DFT results

crystal & system & functional & remark & binding energy (positive if bound) relative to interstitial H 4.8 Å into the amorphous Al2O3 (Fermi level at the VBM of monolayer WSe2) [eV] & binding energy (positive if bound) relative to interstitial H 4.8 Å into the amorphous Al2O3 (Fermi level at mid-gap of monolayer WSe2) [eV] & binding energy (positive if bound) relative to interstitial H 4.8 Å into the amorphous Al2O3 (Fermi level at the CBM of monolayer WSe2) [eV] \\
\hline
an O dangling bond (backed by one Al and one H) with added H near the interface of amorphous Al2O3 on monolayer WSe2 & 0.8 Å into the amorphous Al2O3 from interface 2 & HSE06+D3(BJ) & one site in one model; a lower structure may be missing; not checked against measurements & 1.15 & 1.15 & 0.71 \\